Computed values

W2SCl2 in Cmcm
functional: r2SCAN+rVV10
net magnetic moment: 0.00 μB/atom

radium actinium oxide (Ra$_{3}$Ac$_{4}$O$_{9}$) in R3
functional: r2SCAN
net magnetic moment: 0.00 μB/atom

HfSiSe (hafnium silicon selenide) in P4/nmm
functional: r2SCAN
net magnetic moment: 0.00 μB/atom

C14 ZrOs$_{2}$
functional: PBE
net magnetic moment: 0.00 μB/atom

LaPt3S4 in Pm-3n
functional: r2SCAN
net magnetic moment: 0.00 μB/atom

Cs-Ti-Bi compound CsTi$_{3}$Bi$_{5}$ in P6/mmm
functional: r2SCAN+rVV10
net magnetic moment: 0.00 μB/atom

PbCd(BO3)2 in R-3
functional: HSE06+D3
net magnetic moment: 0.00 μB/atom

beta-diboron trioxide
functional: r2SCAN
net magnetic moment: 0.00 μB/atom

Sc$_{2}$O$_{3}$ (scandium sesquioxide) in R-3c
functional: r2SCAN
net magnetic moment: 0.00 μB/atom

FeOCl in Pmmn
functional: r2SCAN+U+rVV10
net magnetic moment: 0.00 μB/atom

rock-salt neptunium phosphide
functional: r2SCAN
net magnetic moment: 1.94 μB/atom

gadolinium platinum hydride (Gd$_{2}$Pt$_{6}$H) in R3m
functional: r2SCAN
net magnetic moment: 1.56 μB/atom

barium gold hydride (Ba$_{3}$AuH$_{5}$) in P4/mmm
functional: r2SCAN
net magnetic moment: 0.00 μB/atom

Th-Sn compound Th$_{4}$Sn$_{3}$ in I-43d
functional: PBE
net magnetic moment: 0.00 μB/atom

lithium thallium chloride (LiTl$_{3}$Cl$_{6}$) in Fm-3m
functional: r2SCAN+rVV10
net magnetic moment: 0.00 μB/atom

KHF2 in Pnnm
functional: r2SCAN
net magnetic moment: 0.00 μB/atom

yttrium copper telluride (YCuTe$_{2}$) in Pnma
functional: r2SCAN
net magnetic moment: 0.00 μB/atom

Cs2PdBr4 in P4/mmm
functional: r2SCAN+rVV10
net magnetic moment: 0.00 μB/atom

Ca-Mg-Al compound CaMg$_{2}$Al$_{20}$ in Cmcm
functional: r2SCAN
net magnetic moment: 0.00 μB/atom

TlSnF7 in P21
functional: r2SCAN+rVV10
net magnetic moment: 0.00 μB/atom

calcium chromium sulfide (Ca$_{26}$CrS$_{27}$) in I4/mmm
functional: r2SCAN
remark: the magnetic order is undecided
net magnetic moment: 0.07 μB/atom

PbSe (lead monoselenide) in Cmcm
functional: r2SCAN+rVV10
net magnetic moment: 0.00 μB/atom

CsLi3F4 in P-62c
functional: r2SCAN
net magnetic moment: 0.00 μB/atom

cesium potassium bismuth chloride (Cs$_{2}$KBiCl$_{6}$) in P2$_{1}$/c
functional: r2SCAN+rVV10
net magnetic moment: 0.00 μB/atom